8H-SiC (space group P63mc) (temperature: 300, carriers: holes, doping: 19) was studied in r2SCAN meta-GGA, where its share of polar phonons in the pure crystal's scattering of holes at 300 K equals 38 %, its rate at which polar phonons scatter holes in the pure crystal at 300 K equals 1.6 per ps, its holes' deformation potential equals 4.2 eV, its electronic permittivity, as AMSET was given it equals 6.6, its static permittivity, as AMSET was given it equals 9.9 and its polar phonon's effective energy equals 121 meV.
Within r2SCAN meta-GGA, SnS (space group No. 62) (temperature: 300, carriers: holes, doping: 19) is found to have a share of polar phonons in the pure crystal's scattering of holes at 300 K of 89 %, a rate at which polar phonons scatter holes in the pure crystal at 300 K of 39.8 per ps, a holes' deformation potential of 5.7 eV and an electronic permittivity, as AMSET was given it of 12.4.